DFT results

| Compound | System | Functional | Remark | Result |
|---|---|---|---|---|
| single F-for-O substitution in an amorphous oxide with cation composition In:Ga:Zn = 1:1:2 | at an O site originally bonded to Ga at 1.79 Å, Ga at 1.85 Å, Zn at 1.94 Å, Fermi level at the conduction band minimum, against ½F2 and ½O2 | HISS | a learned potential made the glass; not checked against measurements; one site in one model | formation energy (charge +1) 0.05 eV; formation energy (charge -1) 1.09 eV |
| MoI/Mo(110) | - | rev-vdW-DF2 | this method missed its lab check; some starts fell apart, so it may be short-lived | formation energy (against Mo(s), HI(g) and H2(g)) -1.43 eV |
| Cp adsorbed on Ni/Si-terminated NiSi(111) | - | rev-vdW-DF2 | this method missed its lab check | formation energy (against CH4(g) and H2(g)) 4.28 eV |
| CH<sub>2</sub>C(ads) on the mixed Si–Ti termination of C54-TiSi<sub>2</sub>(131) (unit cell edges a < b < c) | - | r2SCAN+rVV10//rev-vdW-DF2 | the same calculation in rev-vdW-DF2 missed its lab check | formation energy (against CH4(g) and H2(g)) 1.94 eV |
| an O vacancy in amorphous In-Zn oxide (In:Zn = 2:1) | mean over sites, Fermi level at the conduction band minimum, against ½O2 | HSE06 (relaxed in HSE06) | a learned potential made the glass; not checked against measurements; some of its traps are shallow in r2SCAN, and may ionise in a larger cell | formation energy (charge 0) 3.08 eV |
| H_i near the a-Al<sub>2</sub>O<sub>3</sub>/a-SiO<sub>2</sub> interface | 3.5 Å into the amorphous SiO2 from interface 2, bonded to 1 O at charge +1, bonded to 2 Al at charge -1, Fermi level at the VBM of amorphous Al2O3, against H2 molecules | HISS | one site in one model; not converged with the cell's size; its depth differs with its charge; not checked against measurements | formation energy (charge +1) -3.48 eV |
| Ru(acac)(CO) adsorbed on Ru/Si-terminated CsCl-type RuSi(110) | acac: acetylacetonate | rev-vdW-DF2 | this method missed its lab check | formation energy (against Ru(s), CH4(g), H2O(g) and H2(g)) 6.16 eV |
| Cl-for-O substitution in amorphous Ga-Zn oxide with 5 Ga to every 1 Zn | at an O site originally bonded to Ga at 1.87 Å, Ga at 1.93 Å, Ga at 1.95 Å, Fermi level at the conduction band minimum, against ½Cl2 and ½O2 | DD-PBE0 | a learned potential made the glass; not checked against measurements; one site in one model; includes a lasting rearrangement of the glass | formation energy (charge +1) 3.87 eV; formation energy (charge -1) 2.88 eV |
| Ir(CH<sub>3</sub>C(O)CC(CH<sub>3</sub>)O)(CO)<sub>2</sub>/Ir(211) adsorption system | - | rev-vdW-DF2 | this method missed its lab check; some starts fell apart, so it may be short-lived | formation energy (against Ir(s), CH4(g), H2O(g) and H2(g)) 5.69 eV |
| CCH2CH2CCCHCHC adsorbed on Ru(0001) | - | r2SCAN+rVV10//rev-vdW-DF2 | the same calculation in rev-vdW-DF2 missed its lab check | formation energy (against CH4(g) and H2(g)) 7.43 eV |
| AlH<sub>3</sub>F on the Al/Ir-terminated (110) surface of IrAl | - | RPBE//rev-vdW-DF2 | the same calculation in rev-vdW-DF2 missed its lab check | formation energy (against Al(s), HF(g) and H2(g)) -3.47 eV |
| N-for-O substitution in amorphous In-Ga oxide with 1 In to every 5 Ga | at an O site originally bonded to Ga at 1.85 Å, Ga at 1.86 Å, In at 2.18 Å, Fermi level at the conduction band minimum, against ½N2 and ½O2 | DD-PBE0 | a learned potential made the glass; not checked against measurements, and a related check on crystals missed; a single hole may be bound too weakly; one site in one model | formation energy (charge 0) 4.48 eV |
| CH<sub>2</sub>CCCCH on the Co/Si-terminated (110) surface of CoSi<sub>2</sub> | - | r2SCAN+rVV10//rev-vdW-DF2 | the same calculation in rev-vdW-DF2 missed its lab check | formation energy (against CH4(g) and H2(g)) 6.83 eV |
| H_i near the SiO<sub>2</sub>/Si-strained Si<sub>0.75</sub>Ge<sub>0.25</sub>(110) interface | 5.2 Å into the amorphous SiO2 from interface 2, bonded to 1 O at charge +1, bonded to 1 Si at charge -1, Fermi level at the VBM of Si0.75Ge0.25, against H2 molecules | HISS | one site in one model; not checked against measurements | formation energy (charge 0) 2.36 eV |
| single hydrogen atom at an oxygen vacancy site in a-InGaZnO<sub>4</sub> | mean over sites, Fermi level at the conduction band minimum, against ½O2 and ½H2 | DD-PBE0 | a learned potential made the glass; not checked against measurements | formation energy (charge +1) 3.52 eV |
| OSiO/Al<sub>3</sub>Ta(110) (Al-terminated) | - | RPBE//rev-vdW-DF2 | the same calculation in rev-vdW-DF2 missed its lab check | formation energy (against H2O(g), SiH4(g) and H2(g)) -2.26 eV |